Calculated properties

- Mg2 Pb1 Se4 Zn1 (#6): TM strong-absorption onset (α = 10 μm⁻¹) 2.262 eV, reflectivity at 589 nm 28.34 %, optical constant n at 589 nm 3.244, optical constant k at λ = 589 nm 0.313, optical constant n at 193 nm 1.822, optical constant k at λ = 193 nm 1.867
- Ga5 H9 (#107), at 0.5 GPa: TASK strong-absorption onset (α = 10 μm⁻¹) 3.666 eV, reflectivity at 589 nm 11.16 %, optical constant n at 589 nm 2.003, optical constant k at λ = 589 nm 0.000, optical constant n at 193 nm 1.740, optical constant k at λ = 193 nm 0.972
- Ge3 Pb1 Te4 (#160), at 3 GPa: QSGW strong-absorption onset (α = 10 μm⁻¹) 1.171 eV, reflectivity at 589 nm 62.96 %, optical constant n at 589 nm 5.321, optical constant k at λ = 589 nm 4.185, optical constant n at 193 nm 1.071, optical constant k at λ = 193 nm 2.210
- Pb1 S7 Se1 Zn7 (#156): r²SCAN strong-absorption onset (α = 10 μm⁻¹) 2.677 eV, reflectivity at 589 nm 22.54 %, optical constant n at 589 nm 2.806, optical constant k at λ = 589 nm 0.068, optical constant n at 193 nm 2.595, optical constant k at λ = 193 nm 2.012
- Mo1 O12 W3 (#107), -1.2% uniaxial strain along [100]: r²SCAN strong-absorption onset (α = 10 μm⁻¹) 2.158 eV, reflectivity at 589 nm 23.89 %, optical constant n at 589 nm 2.832, optical constant n at 193 nm 1.469, optical constant k at λ = 193 nm 0.959
- Ge1 O5 Pb1 Ti1 (#15): r²SCAN0 strong-absorption onset (α = 10 μm⁻¹) 4.744 eV, reflectivity at 589 nm 13.28 %, optical constant n at 589 nm 2.147, optical constant k at λ = 589 nm 0.000, optical constant n at 193 nm 2.569, optical constant k at λ = 193 nm 1.022
- Hf2 S5 Se1 Sn1 (#156): rev-vdW-DF2 strong-absorption onset (α = 10 μm⁻¹) 1.752 eV, reflectivity at 589 nm 40.31 %, optical constant n at 589 nm 3.937, optical constant k at λ = 589 nm 1.416, optical constant n at 193 nm 2.325, optical constant k at λ = 193 nm 2.404
- Al2 La1 Lu1 O6 (#164): PBEsol strong-absorption onset (α = 10 μm⁻¹) 4.609 eV, reflectivity at 589 nm 12.53 %, optical constant n at 589 nm 2.096, optical constant k at λ = 589 nm 0.000, optical constant n at 193 nm 2.561, optical constant k at λ = 193 nm 0.908
- Br2 Pb3 Te2 (#12), +1.5% biaxial strain in the (001) plane: r²SCAN0 strong-absorption onset (α = 10 μm⁻¹) 2.943 eV, reflectivity at 589 nm 26.86 %, optical constant n at 589 nm 3.152, optical constant k at λ = 589 nm 0.000, optical constant n at 193 nm 0.971, optical constant k at λ = 193 nm 1.883
- Ag1 Cl1 H2 O1 (#51), +1% biaxial strain in the (001) plane: HSE06 strong-absorption onset (α = 10 μm⁻¹) 5.192 eV, reflectivity at 589 nm 7.947 %, optical constant n at 589 nm 1.785, optical constant k at λ = 589 nm 0.000, optical constant n at 193 nm 1.920, optical constant k at λ = 193 nm 0.487
- CuNbO3 (R-3): EV93 strong-absorption onset (α = 10 μm⁻¹) 1.337 eV, reflectivity at 589 nm 44.92 %, optical constant n at 589 nm 3.039, optical constant k at λ = 589 nm 2.399, optical constant n at 193 nm 1.895, optical constant k at λ = 193 nm 1.094
- Ag1 Br2 Cl2 Li1 Rb2 (#25): CAM-B3LYP strong-absorption onset (α = 10 μm⁻¹) 8.034 eV, reflectivity at 589 nm 5.510 %, optical constant n at 589 nm 1.613, optical constant k at λ = 589 nm 0.000, optical constant n at 193 nm 1.771, optical constant k at λ = 193 nm 0.000
- beryllium oxide (BeO) (#136), +1% biaxial strain in the (100) plane: r²SCAN strong-absorption onset (α = 10 μm⁻¹) 8.653 eV, reflectivity at 589 nm 6.332 %, optical constant n at 589 nm 1.673, optical constant k at λ = 589 nm 0.000, optical constant n at 193 nm 1.804, optical constant k at λ = 193 nm 0.000; vs lab value: unstrained BeO (P63mc): refractive index 1.679 (long-wavelength limit, n infinity)
- O8 Pb1 Sn3 (#6), -1% biaxial strain in the (001) plane: PBEsol strong-absorption onset (α = 10 μm⁻¹) 2.463 eV, reflectivity at 589 nm 19.42 %, optical constant n at 589 nm 2.525, optical constant k at λ = 589 nm 0.328, optical constant n at 193 nm 2.225, optical constant k at λ = 193 nm 0.536
- cinnabar-type mercury selenide, +2.4% shear strain between [11-20] and [1-100]: HSE06+D3(BJ) strong-absorption onset (α = 10 μm⁻¹) 2.659 eV, reflectivity at 589 nm 31.46 %, optical constant n at 589 nm 3.549, optical constant k at λ = 589 nm 0.132, optical constant n at 193 nm 1.225, optical constant k at λ = 193 nm 2.054; vs lab value: unstrained HgSe (F-43m): refractive index 3.46 (at 589 nm)
- F1 H5 Rb2 Sn1 (#107): HSE06 strong-absorption onset (α = 10 μm⁻¹) 5.556 eV, reflectivity at 589 nm 6.145 %, optical constant n at 589 nm 1.659, optical constant k at λ = 589 nm 0.000, optical constant n at 193 nm 2.120, optical constant k at λ = 193 nm 0.426
- F1 In1 O3 Se1 (#2): PBEsol strong-absorption onset (α = 10 μm⁻¹) 4.246 eV, reflectivity at 589 nm 11.24 %, optical constant n at 589 nm 2.008, optical constant k at λ = 589 nm 0.000, optical constant n at 193 nm 1.977, optical constant k at λ = 193 nm 0.972
- Bi2 Mg1 O6 (#136), +2% biaxial strain in the (001) plane: HSE06 strong-absorption onset (α = 10 μm⁻¹) 2.857 eV, reflectivity at 589 nm 17.45 %, optical constant n at 589 nm 2.412, optical constant k at λ = 589 nm 0.214, optical constant n at 193 nm 1.750, optical constant k at λ = 193 nm 0.826
- Bi2CN2O2 (P-3m1): HSE06 strong-absorption onset (α = 10 μm⁻¹) 3.418 eV, reflectivity at 589 nm 18.72 %, optical constant n at 589 nm 2.525, optical constant k at λ = 589 nm 0.000, optical constant n at 193 nm 2.652, optical constant k at λ = 193 nm 1.965
- Ge3 O8 Sn5 (#107): PBEsol strong-absorption onset (α = 10 μm⁻¹) 2.260 eV, reflectivity at 589 nm 33.15 %, optical constant n at 589 nm 3.695, optical constant k at λ = 589 nm 0.257, optical constant n at 193 nm 1.574, optical constant k at λ = 193 nm 1.264
- Al1 B2 N2 P1 (#156): r²SCAN strong-absorption onset (α = 10 μm⁻¹) 3.591 eV, reflectivity at 589 nm 20.11 %, optical constant n at 589 nm 2.626, optical constant k at λ = 589 nm 0.006, optical constant n at 193 nm 3.057, optical constant k at λ = 193 nm 1.012
- Hf1 O6 Pt1 Sr2 (#225): mTASK strong-absorption onset (α = 10 μm⁻¹) 4.603 eV, reflectivity at 589 nm 13.33 %, optical constant n at 589 nm 2.150, optical constant k at λ = 589 nm 0.000, optical constant n at 193 nm 2.196, optical constant k at λ = 193 nm 0.680
- Al4 Ba1 Ca1 Se4 Te4 (#21): GW (G₀W₀@HSE06) strong-absorption onset (α = 10 μm⁻¹) 4.380 eV, reflectivity at 589 nm 16.87 %, optical constant n at 589 nm 2.394, optical constant k at λ = 589 nm 0.000, optical constant n at 193 nm 2.700, optical constant k at λ = 193 nm 2.159
- chalcopyrite CuGaSe2 (I-42d), -1.6% biaxial strain in the (110) plane: PBEsol strong-absorption onset (α = 10 μm⁻¹) 1.553 eV, reflectivity at 589 nm 35.51 %, optical constant n at 589 nm 3.271, optical constant k at λ = 589 nm 1.431, optical constant n at 193 nm 2.038, optical constant k at λ = 193 nm 2.067; vs lab value: unstrained CuGaSe2 (I-42d): refractive index 2.74 (single crystal, at 2480 nm, at 0.5 eV)
- lead zirconate (PbZrO₃) (#167), +1.5% shear strain between [1-100] and [0001]: PBEsol strong-absorption onset (α = 10 μm⁻¹) 3.251 eV, reflectivity at 589 nm 22.82 %, optical constant n at 589 nm 2.829, optical constant k at λ = 589 nm 0.000, optical constant n at 193 nm 2.417, optical constant k at λ = 193 nm 2.306; vs lab value: unstrained PbZrO3 (Pbam): refractive index 2.2 (at 589 nm, greatest principal value)
- Ag1 Ba2 F2 Li1 Te2 (#115), +2.25% shear strain between [001] and [100]: PBEsol strong-absorption onset (α = 10 μm⁻¹) 2.826 eV, reflectivity at 589 nm 24.17 %, optical constant n at 589 nm 2.933, optical constant k at λ = 589 nm 0.040, optical constant n at 193 nm 1.231, optical constant k at λ = 193 nm 1.331
- cotunnite HfO2 (Pnma), +2% uniaxial strain along [010]: QSGW strong-absorption onset (α = 10 μm⁻¹) 7.338 eV, reflectivity at 589 nm 13.38 %, optical constant n at 589 nm 2.154, optical constant k at λ = 589 nm 0.000, optical constant n at 193 nm 2.567, optical constant k at λ = 193 nm 0.004; vs lab value: unstrained HfO2 (phase not stated): refractive index 1.95 (infrared)
- Cu1 Li2 S4 Sb1 (#7), +2% biaxial strain in the (001) plane: Hartree-Fock strong-absorption onset (α = 10 μm⁻¹) 9.075 eV, reflectivity at 589 nm 8.443 %, optical constant n at 589 nm 1.819, optical constant k at λ = 589 nm 0.000, optical constant n at 193 nm 1.996, optical constant k at λ = 193 nm 0.000
- beta-silver gallium oxide, +3.6% shear strain between [001] and [010]: HSE06 strong-absorption onset (α = 10 μm⁻¹) 4.359 eV, reflectivity at 589 nm 12.07 %, optical constant n at 589 nm 2.059, optical constant k at λ = 589 nm 0.091, optical constant n at 193 nm 1.970, optical constant k at λ = 193 nm 0.447
- high-pressure clinoenstatite (MgSiO3) (C2/c), +1% biaxial strain in the (100) plane: PBEsol strong-absorption onset (α = 10 μm⁻¹) 6.280 eV, reflectivity at 589 nm 7.461 %, optical constant n at 589 nm 1.752, optical constant k at λ = 589 nm 0.000, optical constant n at 193 nm 2.023, optical constant k at λ = 193 nm 0.162; vs lab value: unstrained MgSiO3 (enstatite (orthorhombic)): refractive index 1.65 (at 589 nm, single value)
- CsMgZn3As3 (Pmm2): HSE06 strong-absorption onset (α = 10 μm⁻¹) 2.670 eV, reflectivity at 589 nm 30.87 %, optical constant n at 589 nm 3.496, optical constant k at λ = 589 nm 0.113, optical constant n at 193 nm 1.210, optical constant k at λ = 193 nm 2.420
- cesium hexafluoroiodate(V) (CsIF₆) (#166): HSEsol strong-absorption onset (α = 10 μm⁻¹) 5.156 eV, reflectivity at 589 nm 5.778 %, optical constant n at 589 nm 1.633, optical constant k at λ = 589 nm 0.000, optical constant n at 193 nm 1.085, optical constant k at λ = 193 nm 0.000